{"formula": "TlOs2O2Br4", "sg": "Cmmm", "xc": "r2SCAN+rVV10", "shear modulus [GPa]": 28, "E-modulus [GPa]": 71}
{"formula": "Rb2SrBeI4Br2", "sg": "Cmc21", "xc": "r²SCAN", "shear modulus [GPa]": 4, "E-modulus [GPa]": 10}
{"formula": "Tl3MoBrF5", "sg": "Cm", "xc": "r2SCAN+U", "shear modulus [GPa]": 6, "E-modulus [GPa]": 18}
{"formula": "Hf4TaReTe4", "sg": "Cmmm", "xc": "r2SCAN+rVV10", "shear modulus [GPa]": 34, "E-modulus [GPa]": 86}